First-principles data

pristine Cu(111) compared to a-SiO2 with a surface OH density of 4.1 per nm², initial uptake of trimethylaluminium after the inhibitor butanethiol (100 Pa; a full layer wherever it stays), at 10 Pa precursor; transition-state theory on rev-vdW-DF2//r2SCAN+rVV10 (no better than guessing on published processes) (remark: this method missed its lab check on sticking probabilities; first steps on ideal surfaces, not a film's selectivity; one patch of a glass that a learned potential made; the limits are for a further step that takes 1 s or no time; the slab has a lower form; this approach missed its lab check on selectivity; uptake on Cu(111) is rough); lower bound on log10(r_uptake on Cu(111) / r_uptake on SiO2) at 150 °C: -40.0; lower bound on log10(r_uptake on Cu(111) / r_uptake on SiO2) at 250 °C: -33.3; upper limit of log10 of the uptake rate on Cu(111) over that on SiO2 at 150 °C: -35.4; upper limit of log10 of the uptake rate on Cu(111) over that on SiO2 at 250 °C: -29.5